Simulation summary

A neutral missing selenium atom (site 3 of 3) in Nb2W2S5Se3 (Cm, monoclinic) (supercell size: 24 atoms) was studied in HSEsol+SOC, where its D(E) averaged from about 0.4 eV below to about 0.4 eV above E_F equals 0.336 states/eV per atom.
Ti5Ni6Al (Immm, orthorhombic) was studied in LDA, where its D(E) averaged from about 0.4 eV below to about 0.4 eV above E_F equals 1.109 states/eV per atom.